formula  symmetry  case  theory  remark  E_f [eV]
MgRh2Si  Fm-3m, cubic  neutral Mg monovacancy (VMg), 32-atom cell, from the pure elements  SCAN  doubtful: it includes the strain energy of another functional's geometry  1.1
La3Au8In3  C2/m, monoclinic  neutral Au monovacancy (VAu) (6-fold site), 28-atom cell, from the pure elements  r2SCAN meta-GGA  -  1.0
Ca3Mg2Au3  P6_3/mcm, hexagonal  neutral Mg antisite on the Ca site (MgCa), 32-atom cell, from the pure elements  PET-OMat-S (machine-learned potential)  -  0.4
K2AlH5  P4/mmm, tetragonal  neutral H monovacancy (VH) (1-fold site), 32-atom cell, from the pure elements  HSE06 hybrid DFT  -  1.3
RbTlS5  Cm, monoclinic  neutral Tl monovacancy (VTl), 28-atom cell, from the pure elements  MACE-MPA-0 (machine-learned potential)  -  0.8
Mg2MnNi3  P6_3/mmc, hexagonal  neutral Mn antisite on the Ni site (MnNi), 36-atom cell, from the pure elements  r2SCAN meta-GGA  -  0.8
Al6N2P3As  Cm, monoclinic  neutral Li in an interstitial position (Li_i), 36-atom cell, from the pure elements  optPBE-vdW  doubtful: it includes the strain energy of another functional's geometry  0.6
ordered AlP0.5As0.5  R-3m, rhombohedral  neutral As antisite on the P site (AsP), 32-atom cell, from the pure elements  PBEsol+D3(BJ)  doubtful: it includes the strain energy of another functional's geometry  0.2
Hf2Nb2CN3  P2/m, monoclinic  neutral C monovacancy (VC), 32-atom cell, from the pure elements  HSE06 hybrid DFT  doubtful: it includes the strain energy of another functional's geometry  1.4
Y5AgZn2  Fmmm, orthorhombic  neutral Zn antisite on the Ag site (ZnAg), 32-atom cell, from the pure elements  PET-OMat-S (machine-learned potential)  -  0.0
Y8P3Se4S  R-3m  neutral Se interstitial, 32-atom cell, from the pure elements  HSE06 hybrid DFT  doubtful: it includes the strain energy of another functional's geometry  2.2
CdHg4As2I4  P2_1, monoclinic  neutral Hg antisite on the Cd site (HgCd), 44-atom cell, from the pure elements  DFT-LDA  doubtful: it includes the strain energy of another functional's geometry  0.7
Y2RhPd  P4/mmm  neutral Pd vacancy, 32-atom cell, from the pure elements  r2SCAN meta-GGA  -  1.9
ordered W0.5Mo0.5Se2  R3m, rhombohedral  neutral Se monovacancy (VSe) (site 3 of 4), 24-atom cell, from the pure elements  HSE06 hybrid DFT  doubtful: it includes the strain energy of another functional's geometry  3.1
Al2GaB3N6  P31m, trigonal  neutral Ga antisite on the Al site (GaAl), 36-atom cell, from the pure elements  DFT (PBEsol)  -  1.9
MoNiAu2  P4mm  neutral Mo vacancy, 32-atom cell, from the pure elements  HSE06 hybrid DFT  doubtful: it includes the strain energy of another functional's geometry  1.6
Na2HgBr4  Cmmm, orthorhombic  neutral Hg monovacancy (VHg), 28-atom cell, from the pure elements  PET-OMat-S (machine-learned potential)  -  3.1
MgZn3S2Se2  R3m  neutral S vacancy (next to 4 Zn), 32-atom cell, from the pure elements  OFR2  doubtful: it includes the strain energy of another functional's geometry  3.9
WPt12  Im-3, cubic  neutral Pt monovacancy (VPt), 26-atom cell, W-rich  r2SCAN+SOC  doubtful: it includes the strain energy of another functional's geometry  1.1
Ca2N (calcium subnitride)  R-3m, rhombohedral  neutral O in an interstitial position (O_i), 36-atom cell, N-rich  r2SCAN meta-GGA  -  -4.8
BaZnIn6  P4/mmm, tetragonal  neutral H in an interstitial position (H_i), 32-atom cell, from the pure elements  HSE06 hybrid DFT  doubtful: it includes the strain energy of another functional's geometry  0.6
BaPt2Al2  P4/nmm, tetragonal  neutral Ba monovacancy (VBa), 30-atom cell, from the pure elements  r2SCAN meta-GGA  -  3.0
TaWMo2S8  Pm, monoclinic  neutral S monovacancy (VS) (site 5 of 8), 24-atom cell, from the pure elements  HSE06+D3(BJ)  doubtful: it includes the strain energy of another functional's geometry  4.2
Zr3C2S  P63/mmc  neutral Zr vacancy (3-fold site), 48-atom cell, from the pure elements  revTPSS  doubtful: it includes the strain energy of another functional's geometry  5.3